1. Si(100)-p(2×2) (clean, buckled dimers), band of the Si-N stretch of N bonded to two C, Hf and Si (mixed with the skeletal bend at N bonded to two C, Hf and Si; one mode per cell) at the reacting site after the step Hf(NEtMe)4 → Hf(NEtMe)3* + NEtMe*, cell covering 1.2 square nanometres: r2SCAN+rVV10 (remark: the product may have lower forms) harmonic normal-mode frequency 624 1/cm, harmonic frequency of the deuterated isotopologue (D replacing H) 568 1/cm
2. scission of surface-bound CH2C into surface-bound CH2 and a carbon adatom on Ru(0001): r2SCAN+rVV10//rev-vdW-DF2 (remark: the same calculation in rev-vdW-DF2 missed its lab check) intrinsic activation energy of the surface step, from the adsorbed reactant 1.49 eV
3. monoclinic (P21/c) Hf0.5Zr0.5O2 where Y and Ti occupy 6.25% and 3.12% of the cation sites and compensating vacancies occupy 1.56% of the O sites, relaxed lattice parameters and positions (zero stress), one Zr15Hf14Y2TiO63 SQS, no configurational averaging: PBEsol (remark: not checked against measurements) energy relative to the polar o-phase (Pca2_1) -50.7 meV per formula unit
4. bixbyite In2O3 (space group Ia-3), C on O's site next to interstitial H, charge +1, C1 symmetry, local vibrational mode: the 5th highest of 6, mainly a stretch of In-C: r²SCAN (remark: its lab check passed, but had no case like this) ¹²C→¹³C isotope shift of the harmonic frequency for the defect's C atom -24.3 1/cm
5. gas-phase reaction InH2(OSiMe3) → InH + SiMe3(OH): ωB97M(2)//PBE0-D3(BJ) (remark: not checked against measurements) 298 K reaction enthalpy 60.9 kJ/mol
6. amorphous indium gallium oxide with an atomic In:Ga ratio of 3:1, O atom (bonded to 4 In at 2.08 to 2.29 Å), pristine, quenched model 1: r²SCAN (remark: such values missed their lab check; a learned potential made the glass) NQCC C_Q for ¹⁷O 2.18 MHz, EFG asymmetry parameter η 0.86
7. diamond(111) with each topmost C atom bonded to one H atom, band of the bend of CH bonded to three C (mixed with the umbrella of CH3 bonded to Si; 7 modes per cell) at the reacting site after the step C-H* + SiMe3(NMe2) → C-SiMe3* + HNMe2, cell covering 0.9 square nanometres: r2SCAN+rVV10 (remark: the product may have lower forms) ω_harm (lowest mode of the band) 1261 1/cm, ν̃_harm of the band's highest-wavenumber component 1280 1/cm, harmonic vibrational frequency for an electric field normal to the surface 1275 1/cm, harmonic vibrational wavenumber for polarisation in the surface plane 1268 1/cm
8. polar orthorhombic (Pca21) ZrO2 with Ca on 3.12% of the cation sites and compensating vacancies on 1.56% of the O sites, (001) film at -1% biaxial strain, one quasi-random Zr31CaO63 cell: r2SCAN+rVV10 effective coordination number of calcium 5.9, average length of bonds to Ca 2.289 Å, effective coordination number of zirconium 6.7, average length of bonds to Zr 2.136 Å, effective coordination number of oxygen 3.4, average length of bonds to O 2.137 Å
9. monoclinic HfO2 (space group P21/c), Al on the Hf site, q = +1, w/o free-carrier scattering, directional avg.: HSE06 (partly with r2SCAN force constants) + T-matrix and Boltzmann transport (remark: the same calculation in r2SCAN missed its lab check on dopants that give free carriers; the defect's scattering is probably a little low; the host's anharmonic force constants fit less well than usual; rough, as a distortion around the defect is nearly unstable) lattice heat conductivity for 1 × 10¹⁷ defects per cubic centimetre at 300 K 13.0 W/m-K, lattice thermal conductivity κL (300 K, 1e18 defects/cm³) 13.0 W/m-K, phonon thermal conductivity at 300 K and a defect density of 1 × 10¹⁹ cm⁻³ 12.4 W/m-K, phononic thermal conductivity at 300 K with 1 × 10²⁰ defects per cubic centimeter 9.23 W/m-K, kL (300 K, defect conc. 1e21 cm⁻³) 4.32 W/m-K
10. adsorbate-free Mo(110) surface, ordered monolayer of the thiol C2H6S (R-SH → RS* + ½ H2, R = ethyl), grafting density 4.77 molecules/nm², 1 per simulation cell: BEEF-vdW on rev-vdW-DF2 geometries (remark: this kind of calculation missed its lab check; such changes were mostly too negative) work function shift relative to the uncoated surface -1.89 eV
11. adsorbate-free W(110) surface, ordered monolayer of the phosphonic acid C10H6F17O3P (R-PO(OH)2 → RPO3H* + ½ H2, R = 1H,1H,2H,2H-perfluorodecyl), grafting density 2.36 molecules/nm², 1 per simulation cell: rev-vdW-DF2 number of gauche dihedrals in the tail chains 1 per cell, avg. no. of bonds to substrate 3 per molecule, mean molecule–substrate oxygen–tungsten bond distance 2.27 Å
12. GaInO4Zn (space group R3m), N on the O site, ordered cell, site: O (nearest neighbors 3 Ga, 1 Zn), charge state: -1, carrier scattering excluded, directional avg.: r2SCAN + T-matrix and Boltzmann transport (remark: this method missed its lab check on dopants that give free carriers; the defect's scattering is probably a little low; the real, disordered material conducts heat much less well) defect density threshold for 10% suppression of κph at T = 300 K 3.5e+20 per cm³
13. gaseous Ge(NHMe)(NEtMe)⁺, doublet, cation of: (ethylmethylamido)(methylamido)germanium: ωB97X-D3(BJ) shortest centre–ligand Ge–N bond distance 1.783 Å, maximum Ge–N distance (central atom to ligand) 2.028 Å, nitrogen–germanium–nitrogen angle 93 °
14. otherwise H-covered 4H-SiC(000-1) with bilayer steps, reaction SiHCl3(g) → SiHCl2* + Cl* (dissociative adsorption; SiHCl2 goes to the C atom and Cl to the Si atom) at an atom of a step's edge and a top atom bonded to it (bare Si and bare C), 2.62 nm² cell: transition-state theory on rev-vdW-DF2//r2SCAN+rVV10 (remark: r2SCAN+rVV10 missed its lab check on barriers) log10 of the gas-surface reaction rate in s⁻¹ per free site at a reactant gas pressure of 1 Torr and 1100 °C 2.6, log10 of the gas-surface reaction rate in s⁻¹ per free site at a reactant gas pressure of 1 Torr and 1350 °C 2.5, log10 of the gas-surface reaction rate in s⁻¹ per free site at a reactant gas pressure of 1 Torr and 1600 °C 2.4
15. amorphous Si3N4 surface with 4.3 NH2 nm⁻² and 4.3 NH nm⁻², Mo(CO)6 adsorbed on a full inhibitor layer of pivalic acid (bound by tBuCOOH + NH2* → C5H9O2* + NH3; 3.4 per nm²), less one molecule per cell,, in-plane cell area 1.16 nm², pressure of the gas 10 Pa: transition-state theory on HSE06-D3(BJ)//r2SCAN+rVV10 (remark: not checked against measurements; one patch of a glass that a learned potential made; the slab has a lower form; with estimated vibrations) log10(θ) at adsorption-desorption equilibrium for the intact molecule, 250 °C, reactions ignored -7.0
16. the gas-phase reaction Ag(hfac)(NCMe) → Ag(hfac) + MeCN, NCMe: acetonitrile, hfac: hexafluoroacetylacetonato: PBE0-D3(BJ) (remark: not checked against measurements) bond-breaking enthalpy at 298 K 99.5 kJ/mol, entropy of reaction at 298 K and 1 bar 121 J/(mol K)
17. a 3-atom Ag cluster on α-cristobalite SiO2(101) with 4.9 F per nm², lowest flat-lying form: r2SCAN+rVV10 smallest Ag-Ag separation within the cluster 2.58 Å, shortest distance to a surface F atom 2.65 Å, overall charge state of the cluster from Bader charge analysis 0.11 e, net Hirshfeld spin moment of the cluster 0.9 μ_B, adhesion energy relative to the free cluster frozen in its supported geometry (positive = bound) 0.59 eV
18. gas-phase dissociative ionization e⁻ + SiPhF3 → SiF3⁺ + Ph + 2 e⁻: B2GP-PLYP-D3(BJ)//ωB97X-D3(BJ) (remark: not checked against measurements) thermochemical reaction threshold ΔE(0 K) 13.81 eV
19. otherwise hydrogen-passivated Si0.25Ge0.75(001)-2×1 surface, band of the antisymmetric Si-H stretch of SiH3 bonded to Si (4 modes per cell) at the reacting site after the step Si2H6(g) → SiH3* + SiH3* (at the two atoms of one dimer (bare Si and bare Si)), cell covering 2.5 square nanometres: PBEsol (remark: not checked against measurements; the product may have lower forms) IIR per cell (E ⊥ surface) 15 km/mol
20. V_O with 2 added F near the a-Al2O3/a-InGaZnO4 interface, within non-crystalline Al2O3, 5.1 Å from interface no. 1: HISS (remark: one site in one model; a nearby site is lower; a lower state of another sort isn't counted; a lower structure may be missing; not checked against measurements) ΔE_pass relative to F2 molecules, EF at mid-gap of a-InGaZnO4 (negative = exothermic) -6.33 eV, energy change on passivating with 2 HF and liberating H2 (negative if exothermic), EF at mid-gap of amorphous InGaZnO4 -0.25 eV
21. second transition state of Si-O bond rupture in the wet etching of SiO2 by aqueous OH⁻ (cluster model Si(OH)2F-OSiH3), 3 further explicit waters, etchant at 1 mol/L, associative path; at this point: Si-O breaks: B3LYP-D4/C-PCM d(Si–O) for the bond to the leaving group 2.361 Å, magnitude of the imaginary frequency ν‡ 110 1/cm
22. α-Al2O3 (space group R-3c), Ir on Al's site, charge 0, atom: O with 3 Al at 1.84 to 2.02 Å and 1 Ir at 2.04 Å, 2.0 Å from the defect: r²SCAN ground-state q_Bader(O) -1.48 e, shift in the QTAIM atomic charge of O from its value in the defect-free crystal 0.19 e
23. the gas-phase ion-pair formation e⁻ + WF5(OtBu) → WF4(OtBu)⁺ (as loosely held pieces) + F⁻ + e⁻: B2GP-PLYP-D3(BJ)//ωB97X-D3(BJ) (remark: not checked against measurements) thermochemical reaction threshold ΔE(0 K) 8.60 eV
24. amorphous In-Ga-Zn-O (In:Ga:Zn = 5:1:6), Zn atom (bonded to 4 O; 3.67 Å from the defect) at interstitial H (charge -1; as H on metal; nearest metals In at 1.9 Å, In at 2.0 Å, In at 2.2 Å, Zn at 2.9 Å and In at 3.5 Å): r²SCAN (remark: not checked against measurements; a learned potential made the glass; usually not the lowest form at this charge; includes a lasting rearrangement of the glass; without the cell's charged background, about 0.2 eV higher per unit of positive charge; with the core hole its sign may differ) initial-state zinc 1s core-electron binding energy minus its mean value in the film without defects -0.01 eV, Zn 1s binding energy shift without final-state effects, relative to the same atom in the absence of the defect -0.04 eV
25. W at the coincidence interface of Mo(110) with O-terminated α-quartz SiO2(0001), one solute atom per 1.19 nm², matched at 17:6 surface cells, rotated by 4.7°, SiO2 strained by -0.9% and -4.3%: r²SCAN (remark: not checked against measurements; an idealized interface, with no sites tried inside the SiO2; the partner has distorted; the conductor would break within itself first; the fracture surfaces are metastable; the bare oxygen-rich face may have a lower form) free-surface segregation energy of a solute from a substitutional site in bulk Mo to the Mo fracture surface (negative if bound) 0.00 eV
26. isolated Ru adatom on Co(0001) whose top layer contains Mn at a fraction of 1/4: RPBE (remark: the program warned about an electronic state; functionals disagree on its spin; the added element's arrangement is assumed) distance to the closest Mn atom at the transition state for the easiest surface hop 2.28 Å, transition-state height above the clean surface's topmost atom, for the lowest-barrier hop 1.43 Å, Bader charge at the saddle point of the lowest-barrier hop -0.23 e, abs(ms) of the adatom from Hirshfeld partitioning, saddle point of the lowest-barrier hop 1.35 μ_B
27. 180° DW on (21-30) in wurtzite-type ZnO, kinked IDB*, kink spacing 2½ cells, migrating by kink motion, +3% biaxial strain perpendicular to the polar axis: PBEsol (remark: not checked against measurements) domain wall energy density 145.9 mJ/m², domain-wall sideways-motion barrier per unit area (entire wall advancing one step) 54.5 mJ/m², polarization change from one side of the DW to the other 145.6 μC cm⁻²
28. extra sodium atom in a low-density model of amorphous SiO2, EF − E_VBM = Eg/2: DD-PBE0 on r2SCAN geometries (remark: not checked against measurements; the glass is a bond-switching model) stable charge state q 1 e
29. polar orthorhombic HfO2 (space group Pca2_1) with 6.25% of the cations replaced by Sc and 6.25% by Ta, all stresses relaxed to zero, one SQS model Hf28Sc2Ta2O64, homogeneous (not domain-wall) switching with polar and spacer layers swapped: HSE06 on r2SCAN+rVV10 geometries computed Eg (at the transition state) 5.8 eV
30. gaseous isopropoxodimethylaluminium (AlMe2(OiPr)), C atom (bonded to 3 H and C; one of 2 alike), isolated molecule: HSE06 ΔSCF on r2SCAN+rVV10 geometries (remark: its lab check passed, but lacked some of these elements) vacuum-referenced C 1s core-level binding energy calibrated against one experimental peak 290.30 eV, C 1s chemical shift referenced to the carbon atom bonded to 4 H in the free CH4 molecule -0.54 eV
31. reaction SiCl* → Cl* + Si* on Ru/Si-terminated CsCl-type RuSi(110): harmonic transition-state theory on r2SCAN+rVV10//rev-vdW-DF2 (remark: the same calculation in rev-vdW-DF2 missed its lab check on barriers) 200 °C forward rate constant, log10(k/s⁻¹) 2.2, 300 °C forward rate constant, log10(k/s⁻¹) 4.0, 400 °C forward rate constant, log10(k/s⁻¹) 5.2, 300 °C reverse rate constant per site at unit coverages, log10(k/s⁻¹) 11.1
32. Mo on Rh(111)-supported pseudomorphic bilayer Ir (one adatom): RPBE (remark: the same calculation in r2SCAN+rVV10 missed its lab check on metal adatoms; the added element's arrangement is assumed) E_ads (vs. isolated atom, negative = bound) -4.720 eV